Computed values

Within HSE06, a S(O) center in tetragonal rutile tin(IV) oxide (charge-neutral) is found to have an on-site spring constant k_min of sulfur in the most compliant direction of 4.2 eV/Å², a S self-force constant in the principal direction of intermediate stiffness of 18.7 eV/Å² and a S self-force constant along the stiffest principal axis of 32.4 eV/Å².